Computed values

crystal	symmetry	method	result
Ca2LaBiO6	P21/c	r2SCAN	average Ca Bader charge 1.60 e; average La Bader charge 2.13 e; average Bi Bader charge 2.58 e; average O Bader charge -1.32 e
TeS2O8	C2/m	r2SCAN+rVV10	elastic constant C46 -6.5 GPa
C12H19NOZn	P-1	r2SCAN+rVV10	average N Bader charge -1.34 e; average H Bader charge 0.01 e; average Zn Bader charge 1.10 e; average C Bader charge 0.10 e; average O Bader charge -1.23 e
Y2CoZn	P4/mmm	r2SCAN	average Bader volume per Y atom 16.8 Å^3; average Bader volume per Co atom 24.6 Å^3; average Bader volume per Zn atom 26.5 Å^3
Sc3Zr3MnAs2	P-62m	r2SCAN	intraband plasma frequency 1.62 eV; vF,rms 1.60 ×10⁵ m/s; ρ0λ product 32.8 ×10⁻¹⁶ Ω m²; minimum plasma energy ħω_p 1.30 eV; maximum Drude plasma frequency 2.12 eV; product of resistivity and electron mean free path along the most favourable axis 20.8 ×10⁻¹⁶ Ω m²
CoFeSe2	P-4m2	r2SCAN+rVV10 shifted to the HSE06 gap	calculated optical absorption onset relative to Eg 0.29 eV; direct absorption edge (α = 10 μm⁻¹) 2.06 eV; linear absorption coefficient (direct transitions, 589 nm) 13 per μm; ideal PCE at 0.5 μm absorber thickness (direct transitions only) 20.3 %
LaTeBr	Pnma	r2SCAN+rVV10	n-type DOS effective mass 0.56 m0; Nc at 300 K 1e+19 cm⁻³; spacing of the two lowest CBs 0.68 eV; effective hole mass 0.70 m0; valence-band density-of-states effective mass 0.83 m0; hole effective density of states (Nv) at 300 K 1.9e+19 cm⁻³
La2Pd2AsPO2	P4mm	r2SCAN	modulus of rigidity (G) 41.6 GPa; E-modulus 109 GPa; Poisson's ratio σ 0.31; ρ 7.12 g/cm³; incompressibility K 91.4 GPa; universal elastic anisotropy (AU) 0.50